Compound & Symmetry & System & Functional & Remark & Result \\
\hline
zinc-blende Si0.5Ge0.5 & - & silicon vacancy (VSi), an ordered alloy, charge +1, spin 1/2, about C3v symmetry, nucleus: Si with 4 Ge at 2.40 to 2.41 Å, 9.82 Å from the atom with the most spin, mean of 3 alike & PBEsol on HSE06 geometries & sensitive to the k-mesh & atomic spin population (Voronoi partitioning) 0.006 electrons \\
diamond cubic Si & No. 227 & complex of a substitutional zinc atom and a substitutional germanium atom (ZnSi–GeSi), charge -1, spin 1/2, about Cs symmetry, nucleus: Si with 4 Si at 2.35 to 2.36 Å, 5.95 Å from the atom with the most spin, mean of 2 alike & DD-PBE0 on HSE06 geometries & sensitive to the k-mesh & atomic spin population (Voronoi partitioning) 0.028 electrons \\
monoclinic ZrO2 & P21/c & N on O's site next to interstitial H, charge -1, spin 1/2, on the O site with 3 Zr at a mean 2.09 Å, about C1 symmetry, nucleus: Zr with 7 O at 2.09 to 2.27 Å, 3.3 Å from the atom with the most spin & r²SCAN on HSE06 geometries & this charge is never the stable one & atomic spin population (Voronoi partitioning) 0.155 electrons \\
hafnon (HfO4Si) & - & aluminum substituting for silicon (AlSi), charge +1, spin 1, about C2 symmetry, nucleus: Hf with 8 O at 2.05 to 2.29 Å, 2.19 Å from the atom with the most spin, mean of 2 alike & DD-PBE0 on HSE06 geometries & a lower, rearranged state exists & atomic spin population (Voronoi partitioning) -0.010 electrons \\
4H-SiC & P63mc & interstitial Ti, 4H polytype, charge +2, spin 1, about C3v symmetry, nucleus: C with 4 Si at 1.85 to 1.89 Å, 3.96 Å from the atom with the most spin, mean of 3 alike & r²SCAN on HSE06 geometries & - & atomic spin population (Voronoi partitioning) 0.012 electrons \\
wurtzite OZn & - & tin substituting for zinc (SnZn), charge +1, spin 1/2, about C3v symmetry, nucleus: Sn with 4 O at 2.01 to 2.02 Å, part of the defect and with the most spin & r²SCAN on HSE06 geometries & probably depends on the cell's size & atomic spin population (Voronoi partitioning) 0.131 electrons \\
β-Si3N4 & P63/m & As on N's site, charge -1, spin 1/2, on the N site with 3 Si at a mean 1.74 Å, about C1 symmetry, nucleus: Si with 3 N at 1.75 to 1.77 Å, 1 As at 2.25 Å and 1 Si at 2.44 Å, with the most spin & PBEsol on HSE06 geometries & this charge is never the stable one & atomic spin population (Voronoi partitioning) 0.302 electrons \\
α-quartz O2Si & No. 154 & complex of germanium substituting for silicon and fluorine substituting for oxygen (GeSi–FO), charge 0, spin 1/2, about C1 symmetry, nucleus: Si with 4 O at 1.61 to 1.62 Å, 2.98 Å from the atom with the most spin & r²SCAN on HSE06 geometries & - & atomic spin population (Voronoi partitioning) 0.002 electrons \\
monoclinic HfO2 & No. 14 & tungsten substituting for hafnium (WHf), charge -2, spin 1, about C1 symmetry, nucleus: Hf with 7 O at 2.04 to 2.25 Å, 3.45 Å from the atom with the most spin & hybrid DFT (HSE06) & this charge is never the stable one & atomic spin population (Voronoi partitioning) 0.009 electrons; s contribution to the site's PAW-sphere spin magnetisation 0.001 electrons; d-orbital spin population in the atom's PAW sphere 0.008 electrons \\
tetragonal rutile O2Sn & - & tin vacancy (VSn), charge -2, spin 1, about Ci symmetry, nucleus: Sn with 6 O at 2.02 to 2.08 Å, 2.07 Å from the atom with the most spin, mean of 2 alike & r²SCAN on HSE06 geometries & this charge is never the stable one & atomic spin population (Voronoi partitioning) -0.007 electrons \\
Si2N2O & Cmc21 & vacancy of O, charge -1, spin 1/2, about C1 symmetry, nucleus: Si with 1 O at 1.63 Å and 3 N at 1.72 to 1.74 Å, 4.85 Å from the atom with the most spin & PBEsol on HSE06 geometries & - & atomic spin population (Voronoi partitioning) 0.012 electrons \\
ordered Hf0.5Zr0.5O2 & No. 7 & iron substituting for hafnium (FeHf), polar orthorhombic phase, Hf and Zr in alternate (001) planes, charge +2, spin 2, about C1 symmetry, nucleus: Hf with 7 O at 2.10 to 2.23 Å, 3.7 Å from the atom with the most spin & r²SCAN on HSE06 geometries & a lower, rearranged state exists; the ground state is unsure & atomic spin population (Voronoi partitioning) -0.005 electrons \\
ZB AsGa & - & gallium vacancy (VGa), charge -2, spin 1/2, about C3v symmetry, nucleus: As with 3 Ga at 2.45 to 2.46 Å, with the most spin & DD-PBE0 on HSE06 geometries & sensitive to the k-mesh & atomic spin population (Voronoi partitioning) 0.423 electrons \\
zircon (O4SiZr) & - & silicon vacancy (VSi), charge -3, spin 1/2, about Cs symmetry, nucleus: Zr with 8 O at 1.91 to 2.37 Å, 4.52 Å from the atom with the most spin & DD-PBE0 on HSE06 geometries & this charge is never the stable one & atomic spin population (Voronoi partitioning) 0.001 electrons \\
alpha-Al2O3 & R-3c & Si on Al's site next to a vacancy of Al, charge -1, spin 1/2, about C1 symmetry, nucleus: Si with 6 O at 1.75 to 1.88 Å, part of the defect, 5.48 Å from the atom with the most spin & hybrid DFT (HSE06) & - & atomic spin population (Voronoi partitioning) 0.000 electrons \\
rutile O2Ti & No. 136 & iron substituting for titanium (FeTi), charge -2, spin 2, about D2h symmetry, nucleus: Fe with 6 O at 2.04 to 2.10 Å, part of the defect and with the most spin & r²SCAN on HSE06 geometries & - & atomic spin population (Voronoi partitioning) 3.700 electrons \\